Calculated properties

Compound	Space group	Method	Remark	Result
Hf4Bi3	I-43d	r2SCAN	metallic, and in good metals electrons carry most of the heat	K/G 1.90; longitudinal sound velocity v_L 3.56 km s⁻¹; shear wave velocity 1.98 km s⁻¹; mean sound velocity v_m 2.21 km s⁻¹; T_D 228 K; minimum lattice thermal conductivity 0.50 W m⁻¹ K⁻¹
orthorhombic Y7AlS5	No. 63	r2SCAN	-	average Bader volume of Y 17.2 Å³; average Bader volume of Al 40.4 Å³; average Bader volume of S 27.0 Å³
monoclinic Sr7W4O19	No. 12	r2SCAN	-	shear modulus 51.7 GPa; Young's modulus E 135 GPa; Poisson's ratio 0.30; crystal density 6.91 g/cm³; bulk modulus B 113 GPa; universal elastic anisotropy (A_U) 1.2
Ta3Nb2W	Imma	r2SCAN	-	bare conduction-electron plasma energy E_p 7.29 eV; smallest principal Drude plasma energy ħω_p 6.64 eV; position of the lowest plasmon resonance 14.35 eV; localised surface plasmon Q factor (−ε_1/ε_2) for 633 nm light 0.16; percentage of solar radiation absorbed by an opaque slab 33 %; luminous transmittance of a 10 nm thick film 29 %